compound	space group	system	theory	remark	ionisation energy [eV]
ordered Sn0.5Ge0.5Se0.25Te0.75	Pm	atomically thin sheet, 1L nanosheet	HSE06@PBE	doubtful: the step to a band edge, which was taken from another method's bands, may not hold here	4.04
ordered In0.5Ga0.5Se	Cm	atomically thin sheet, 2-layer stack	PBE+D3(BJ)	doubtful	5.52
KCaCO3F	P-6m2	(11-20) surface, 10.2 Å film	PBE+D3(BJ)	-	5.56
TiRuTe(110) surface	F-43m	slab thickness = 8.6 Å	GGA-PBEsol	-	4.10